| Crystal | System | Functional | Remark | Core-level C 1s binding energy (from the vacuum level of the adsorbate-free surface, calibrated to one measured line) [eV] |
|---|---|---|---|---|
| dried amorphous SiO2, with strained, exposed Si and 1.4 free OH per nm² | C atom (bonded to 3 H and Al; one of 2 alike) of intact adsorbed AlMe3, coverage 0.69 per nm² | PBEsol ΔSCF on r²SCAN+rVV10 geometries | its lab check passed, but had no case like this; one small patch, and a learned potential made the glass; the surface is metastable, as it has a lower form; partly dissociated, with a bond stretched by over 18%; at best metastable, as a reacted form is lower | 289.73 |